Computed values

crystal & system & method & remark & result \\
\hline
non-crystalline In–Ga–Zn oxide with [In]:[Ga]:[Zn] = 2:1:1 & O atom (bonded to 2 In, 1 Ga and 1 Zn; 3.18 Å from the defect) at an O vacancy holding one H (charge -1; as H on metal; the missing O was bonded to 1 Ga and 2 Zn; nearest metals Zn at 1.6 Å, Ga at 1.6 Å, Zn at 2.6 Å, Zn at 2.7 Å and Zn at 3.4 Å) & LAK on r²SCAN geometries & such values missed their lab check; a learned potential made the glass; it may ionize in a larger cell; metals trap two of the electrons, and in HSE06 such forms are almost never as stable as charge +1 & quadrupole coupling C_Q of ¹⁷O 2.52 MHz \\
substitutional Al on the Rh site at the Σ3 (111)[1-10] symmetric tilt grain boundary of CsCl-type RhAl & 1 antisite/0.61 nm² & r2SCAN & not checked against measurements; the fracture surfaces are metastable & Rice-Wang change in the work of separation per antisite atom (negative if embrittling) (antisite atom at its most stable site on either fracture surface) -1.13 eV; change in the work of separation per area (antisite atom at its most stable site on either fracture surface) -0.29 J/m² \\
alpha-quartz silicon dioxide & ($\mathrm{C_{Si}}$–$\mathrm{Ge_{Si}}$) defect complex, charge-state-specific ground-state geometry & HSE06 & not checked against measurements & transition level above valence band (+1/0) 0.91 eV; pressure coefficient of the transition level's height above the valence band (+1/0) -108 meV/GPa; pressure coefficient of the transition level's depth below the conduction band (+1/0) 213 meV/GPa \\
amorphous Ga-Zn oxide (Ga:Zn = 1:5) & O atom (neighbours Zn at 1.92 Å (which has 3 O), Zn at 1.92 Å (5 O), Zn at 1.95 Å (4 O), Zn at 1.96 Å (3 O); 2.53 Å from the defect) at an O vacancy holding one H (charge -1; as H on metal; the missing O was bonded to 4 Zn; nearest metals Zn at 1.6 Å, Zn at 1.7 Å, Zn at 1.7 Å, Zn at 2.2 Å and Zn at 3.5 Å) & LAK on r²SCAN geometries & such values missed their lab check; a learned potential made the glass; metals trap two of the electrons, and in HSE06 such forms are almost never as stable as charge +1 & quadrupole coupling C_Q of ¹⁷O -1.35 MHz; field-gradient asymmetry η 0.47 \\
non-crystalline In–Ga–Zn oxide with [In]:[Ga]:[Zn] = 4:1:1 & O atom (bonded to 1 In, 1 Ga and 1 Zn; to 2 In, 1 Ga and 1 Zn without the defect; 2.54 Å from the defect) at an O vacancy with one H 4.0 Å away (charge -1; as H on metal; the missing O was bonded to 4 In; the metals nearest to the vacant site are In at 1.7 Å, In at 1.9 Å, In at 2.0 Å, Zn at 3.7 Å and Ga at 3.8 Å) & r2SCAN & such values missed their lab check; a learned potential made the glass; metals trap two of the electrons, and in HSE06 such forms are almost never as stable as charge +1 & quadrupole coupling C_Q of ¹⁷O 4.76 MHz; field-gradient asymmetry η 0.79 \\
surface reaction CH$_3$CH(CH$_3$)NC(CH$_2$)NC(CH$_2$)CH$_3$* → CH$_3$C(CH$_2$)NC(CH$_2$)NC(CH$_3$)CH$_3$* + H* over η2-CuAl(001) (Al/Cu termination, b < c < a setting) & - & optB88-vdW//rev-vdW-DF2 & the same calculation in rev-vdW-DF2 missed its lab check & activation barrier from the adsorbed reactant 1.30 eV \\
gas-phase reaction In(OH)F$_2$ + H$_2$O → In(OH)$_2$F + HF & - & collision-limit rate theory on CCSD(T)//ωB97X-D3(BJ) & the same calculation in ωB97M-V missed its lab check on rates; no saddle was found, and the real rate may be far lower & log10 of an upper bound on the rate constant in cm³ molecule⁻¹ s⁻¹ (100 °C, high-pressure limit) -12.5; log10 of an upper bound on the rate constant in cm³ molecule⁻¹ s⁻¹ (200 °C, high-pressure limit) -11.9; log10 of an upper bound on the rate constant in cm³ molecule⁻¹ s⁻¹ (300 °C, high-pressure limit) -11.5; log10 of an upper bound on the rate constant in cm³ molecule⁻¹ s⁻¹ (400 °C, high-pressure limit) -11.2 \\
a free-standing (101) film of 4 cation layers cut from anatase (I41/amd) TiO2 & 2×1 cell, with 1 × (3 O replaced by 2 N) on each face per 39 Å² cell & HSE06 on r²SCAN+rVV10 geometries & not checked against measurements; these methods wrongly put other TiO2 phases below rutile & energy relative to the bulk rutile (P42/mnm) phase and free NH3 and H2O at 0 K 675.5 meV per cation; energy of the crystal that it was cut from relative to the bulk rutile (P42/mnm) phase -91.7 meV per cation \\